We ran hybrid DFT (HSE06) on interstitial oxygen adjacent to oxygen at the carbon position in 4H-silicon carbide (4H polytype, charge +1, spin 1/2, on the hexagonal site of C, about Cs symmetry, nucleus: C with 4 Si at 1.87 to 1.89 Å, 4.68 Å from the atom with the most spin) (remark: this charge is never the stable one) and found that its principal ¹³C hyperfine value (smallest in size) is 16.0 MHz, its principal ¹³C hyperfine value (middle in size) is 16.2 MHz, its principal ¹³C hyperfine value (largest in size) is 21.2 MHz and its core-polarization part of the isotropic ¹³C hyperfine coupling is -1.38 MHz.